MACE-MPA-0 (machine-learned potential) run on Nb4Ir5Zn (P4/mmm), (101) surface, 8.5 Å film finished: E_surf = 2.54 J m-2
CAM-B3LYP run on HfZr2TiS2O6 (C2) (remark: doubtful: it includes the strain energy of another functional's geometry) finished: energy of mixing ΔE_mix (reference states: HfZr2TiO8 and HfZr2TiS8, both in space group C222) = 236.3 meV per atom
PBEsol+SOC run on UCuGa (P63/mmc), (10-10) surface, 15.8 Å film finished: vacuum work function = 4.63 eV
PBEsol run on Nb14MoIn (P4/mmm), neutral niobium monovacancy (V_{Nb}) (site 5 of 5), 32-atom cell finished: average DOS within approximately ±0.4 eV of the Fermi level = 1.060 states/eV per atom
SOGGA run on LaRu (P6_3/mmc), (11-20) facet, 7.3 Å film (remark: doubtful: it includes the strain energy of another functional's geometry) finished: E_surf = 1.28 J m-2
HISS run on CuNi2GeO6 (R3), neutral nickel monovacancy (V_{Ni}) (site 1 of 2), 40-atom cell (remark: doubtful: the cells may be in different spin or electronic states, so their differences needn't come from the stated change) finished: total magnetization of the cell = 10 Bohr magnetons
r2SCAN+D3(BJ)-ATM run on Mg2ScSn3 (Cmmm), (010) facet, 21.4 Å film finished: average DOS within approximately ±0.2 eV of the Fermi level = 0.426 states/eV per atom
PBEsol run on Sc3RhCo2Ge3 (Amm2), (010) facet, 11.0 Å film finished: average DOS within approximately ±0.2 eV of the Fermi level = 0.827 states/eV per atom
LDA run on CaMg2Cu4 (I4/mmm), (100) facet, 16.4 Å film (remark: doubtful: it includes the strain energy of another functional's geometry) finished: E_surf = 1.32 J m-2
HSE06 run on Sc2RhGeSi (C2/m), (001) surface, 8.4 Å film finished: vacuum work function = 3.67 eV
PBEsol run on Ca3Mg4Sc (P4/mmm), (110) facet, 10.7 Å film finished: average DOS within approximately ±0.2 eV of the Fermi level = 1.047 states/eV per atom
MS-PBEl run on SnSi6C (P3m1), Ge substituting for Sn, 1 in 4 (remark: doubtful) finished: average DOS within approximately ±0.4 eV of the Fermi level = 0.103 states/eV per atom
r²SCAN run on SrTa4O11 (P6322), Ca substituting for Ta (site 2 of 2), 1 in 8 finished: calculated maximum gap around the Fermi energy = 2.462 eV, calculated energy separation between the highest filled and lowest empty states = 0.000 eV
PET-OMAD-S (machine-learned potential) run on Ti3Ta4VC4 (P3m1), hafnium incorporated on the titanium sublattice (Hf_{Ti}) (site 1 of 3), 1 in 12 finished: energy of substitution = 0.22 eV
r2SCAN+D3(BJ)-ATM run on HfZrTa2Sn2 (Fmm2) finished: V/N = 20.8 Å³/atom
SevenNet-0 (machine-learned potential) run on TaFeGe (P-62m) finished: lowest Γ-point phonon frequency excluding acoustic modes (imaginary reported as negative) = 61.07 1/cm
N12 run on Pd4Ag (Immm), (001) surface, 13.8 Å film finished: average DOS within approximately ±0.2 eV of the Fermi level = 1.813 states/eV per atom
PBEsol run on Tl2ZnF4 (I4/mmm), (001) facet, 20.7 Å film finished: VBM depth below vacuum = 5.97 eV
PBEsol run on SrAg3Al2 (P6/mmm), palladium incorporated on the silver sublattice (Pd_{Ag}), 1 in 18 finished: average DOS within approximately ±0.4 eV of the Fermi level = 0.455 states/eV per atom
HSE06 run on BaGaSbF (P4/nmm), (100) facet, 9.6 Å film finished: calculated lowest direct bandgap = 0.994 eV
HSE06 run on LiFeO3 (P1), manganese incorporated on the iron sublattice (Mn_{Fe}) (site 2 of 2), 1 in 6 (remark: not the ground state; doubtful: it includes the strain energy of another functional's geometry) finished: energy of substitution = -0.65 eV
r2SCAN+SOC run on La4RhIn (C2/c), Hg substituting for In, 1 in 4 (remark: doubtful: it includes the strain energy of another functional's geometry) finished: energy of substitution = 0.01 eV
PBEsol run on Sr5Tl3 (Fmmm), neutral Tl vacancy (site 1 of 3), 32-atom cell, Tl-rich finished: formation energy = 1.28 eV
MS1 run on In8Te2Se3S3 (Cm) finished: direction-averaged hole mass mh (harmonic mean) = 0.266 m_e